Simulation summary

ωB97M-V without VV10//ωB97X-D3(BJ) predicts that gaseous TiCpH (name: (cyclopentadienyl)hydridotitanium) (remark: not checked against measurements) has a mean static electronic polarizability volume α′ of 14.3 Å³.